DFT results

PBE run on MgCu2-type ZrW2 finished: density of states within about 0.2 eV of the Fermi energy = 0.445 states/eV per atom